hybrid DFT (HSE06) predicts that a substitutional Ga impurity at the Ge site in CuSc3Mg3Ge2 in P31m (1/6 substitution) (remark: doubtful: it includes the strain energy of another functional's geometry) has a substitution energy of 0.50 eV.
SevenNet-0 (machine-learned potential) gives a substitutional Mg impurity at the Li site in LiSb3O8 in P21/c (1/4 substitution) a substitution energy of -2.03 eV.
DFT-PBEsol predicts that Ni substituting for Fe in ScFeAl5 in P4/mmm (1 in 4) has a substitution energy of -0.67 eV.
TM gives an Ag substitutional in rhombohedral bismuth in R-3m (1/32 substitution) (remark: doubtful: it includes the strain energy of another functional's geometry) a substitution energy of 1.23 eV.
HSE06+D3(BJ) gives a substitutional As impurity at the S site (next to 1 Hf and 2 Zr) in Zr3HfS4Se4 in P3 (1/12 substitution) (remark: doubtful: it includes the strain energy of another functional's geometry) a substitution energy of 3.13 eV.
vdW-DF-cx predicts that Hg substituting for Ga in Nb4InGaB2 in P-6m2 (1 in 4) (remark: doubtful: it includes the strain energy of another functional's geometry) has a substitution energy of 0.31 eV.
MS-B86bl predicts that a substitutional Zn impurity at the Al site in AlNb2 in I4/mcm (1/16 substitution) (remark: doubtful: it includes the strain energy of another functional's geometry) has a substitution energy of 0.39 eV.
DFT-PBEsol predicts that a substitutional Sn impurity at the Ni site in NiLaSrO4 in I4mm (1/5 substitution) (remark: doubtful) has a substitution energy of -1.01 eV.